[r2SCAN+rVV10] FrK3I4 (P2/c): mean atomic volume = 47.3 A^3/atom
[r2SCAN] MnAu4Al (C2/m): mean atomic volume = 16.6 A^3/atom
[r2SCAN] AcMnPtO6 (P312): mean atomic volume = 13.5 A^3/atom
[r2SCAN] VRu3Si (Cmcm): mean atomic volume = 13.1 A^3/atom
[r2SCAN] Pd5AgAu4 (P4/mmm): mean atomic volume = 16.1 A^3/atom
[r2SCAN] LaSc4Si4 (P212121): mean atomic volume = 20.7 A^3/atom
[r2SCAN+rVV10] C10H18P2Pb (C2/c): mean atomic volume = 9.7 A^3/atom
[r2SCAN] V12Rh3Si (Pmmm): mean atomic volume = 13.2 A^3/atom
[r2SCAN] KSrBP2O8 (Cc): mean atomic volume = 13.7 A^3/atom
[r2SCAN+U] Ba2CaCuMo2F14 (C2/c): mean atomic volume = 14.4 A^3/atom
[r2SCAN] K3Tl3PbO8 (R-3m): mean atomic volume = 16.7 A^3/atom
[r2SCAN] Mg5Sn3 (Cmmm): mean atomic volume = 23.5 A^3/atom
[r2SCAN+U] cobalt hureaulite (Co5(HPO4)2(PO4)2·4H2O): mean atomic volume = 9.1 A^3/atom
[r2SCAN+rVV10] BiCdInBr6 (P-31c): mean atomic volume = 34.9 A^3/atom
[r2SCAN] PbCd(SeO4)2 (R-3): mean atomic volume = 13.8 A^3/atom
[r2SCAN] Ca2MgAg3Ga4 (P-4m2): mean atomic volume = 20.8 A^3/atom